Hf2SnS3Se3 (P3m1), Pb atom occupying a Sn lattice site (PbSn), 1/4 substitution by r2SCAN+rVV10 -> substitutional energy 1.28 eV